Calculations on tetragonal Nb$_2$Ru$_3$In (P4/mmm, no. 123) with r2SCAN+rVV10 yield an enthalpy of formation of -0.30 eV atom⁻¹. Calculations on tetragonal ScInGa$_2$N$_4$ (I$\bar{4}$, no. 82) with optB88-vdW yield an enthalpy of formation of -0.77 eV atom⁻¹. Calculations on orthorhombic La$_2$Al$_3$C (Imm2, no. 44) with optB88-vdW (remark: doubtful: it includes the strain energy of another functional's geometry) yield an enthalpy of formation of -0.25 eV atom⁻¹. Calculations on Pb3Si2C3 (Fmm2) with PBEsol yield an enthalpy of formation of 0.79 eV atom⁻¹. With HSE06, we obtain for hexagonal Ag$_5$Pd (P$\bar{6}$2m, no. 189) an enthalpy of formation of -0.06 eV atom⁻¹. Calculations on tetragonal TiAgAu (I4mm, no. 107) with PBEsol yield an enthalpy of formation of -0.26 eV atom⁻¹. With PBEsol, we obtain for trigonal In$_2$Al$_2$AsBi$_3$ (P3m1, no. 156) an enthalpy of formation of 0.03 eV atom⁻¹. With r2SCAN+rVV10, we obtain for rhombohedral Cr$_3$N$_2$ (R$\bar{3}$m, no. 166) an enthalpy of formation of -0.46 eV atom⁻¹. Calculations on tetragonal AlZrIn$_6$ (P4/mmm, no. 123) with HSE06 (remark: doubtful: it includes the strain energy of another functional's geometry) yield an enthalpy of formation of -0.05 eV atom⁻¹. Calculations on Pb3ZnSTe3 (R3m) with r2SCAN yield an enthalpy of formation of -0.45 eV atom⁻¹. With PBEsol, we obtain for trigonal B$_3$PSb$_2$ (P3m1, no. 156) an enthalpy of formation of 0.23 eV atom⁻¹. Calculations on triclinic Al$_3$GaO$_4$ (P1, no. 1) with r2SCAN yield an enthalpy of formation of -2.40 eV atom⁻¹.